Calculated properties

| compound | space group | system | method | result |
|---|---|---|---|---|
| Ga3Cu2Zr2 | #11 | neutral interstitial hydrogen, 28-atom cell | r2SCAN | maximum host-atom displacement Δr_max 0.132 angstrom |
| Ba2NH | #164 | (11-20) slab, 9.6 Å film | PET-OMAD-S (machine-learned potential) | surface energy 0.51 J m⁻² |